First-principles data

Compound	Space group	Case	Method	Remark	Result
monoclinic HfO2	P21/c	Mn on Hf's site, charge +2, spin 5/2, about C1 symmetry	HSE06 hybrid DFT	-	net spin on all the Hf atoms -0.04 electrons; net spin on all the Mn atoms 2.96 electrons; net spin on all the O atoms 2.08 electrons
HfZrO4	Pc	interstitial O, polar orthorhombic phase, Hf and Zr in alternate (001) planes, charge +1, spin 1/2, about C1 symmetry	HSE06 hybrid DFT	this charge is never the stable one	net spin on all the Hf atoms -0.01 electrons; net spin on all the O atoms 1.01 electrons; net spin on all the Zr atoms -0.01 electrons